{"formula": "Si(111), with one H on each top Si atom, then modified (H replaced by I: 0.9 per nm²)", "case": "recoil ejection of SiI from the surface, kick along the outward normal to the group SiI as a whole, which has 3 Si-Si bonds to the surface and whose Si lies 2.49 Å below the highest atom, 1.15 nm² cell at 0 K, one trajectory after a recoil of 30.81 eV", "xc": "r2SCAN molecular dynamics", "SiI restoring force (t = 8.57 fs) [eV/Å]": 3.29, "SiI restoring force (t = 17.36 fs) [eV/Å]": 4.75, "SiI restoring force (t = 26.26 fs) [eV/Å]": 3.57, "SiI restoring force (t = 35.29 fs) [eV/Å]": 2.42, "SiI restoring force (t = 44.46 fs) [eV/Å]": 1.97, "SiI restoring force (t = 53.79 fs) [eV/Å]": 1.91}